Computed values

crystal; symmetry; system; functional; calculated minimum direct band gap over the sampled k-points [eV]
Pt(Se1−xSx)2 (x = 0.3715); No. 164; randomly mixed alloy; DFT-HSE06; 1.20